{"compound": "tetragonal Ta₂WC₂Si", "space_group": "No. 107", "method": "MACE-MPA-0 (machine-learned potential)", "bulk modulus [GPa]": 255}